Computed values

Bi incorporated on the Sn sublattice (site 1 of 2) in Pd₁₂CuSn₃ (P4/mmm, No. 123) (1 in 6) was studied in r2SCAN+SOC, where its density of electronic states g(E) within roughly 0.4 eV on either side of the Fermi level equals 0.636 states/eV per atom.
Within PBEsol, Cu₂ZnGeSe₄ (Fmm2, No. 42) is found to have a reflectance at 589 nm of 27.72 %, a refractive index at 589 nm of 3.063, an Im(ñ) at 589 nm of 0.666, a refractive index at 193 nm of 2.041 and an Im(ñ) at 193 nm of 2.186.
Within vdW-DF3-opt1, Cd₆MgZnS₆Se₂ (Fmm2, No. 42) (remark: doubtful: it includes the strain energy of another functional's geometry) is found to have a Cd₃ZnS₃Se–Cd₃MgS₃Se mixing energy (Pmm2 endmembers as reference) of -0.160 meV atom⁻¹.
Ag₂In (Cmcm, No. 63) was studied in PET-OMat-S (machine-learned potential), where its volume per atom equals 19.6 Å³/atom.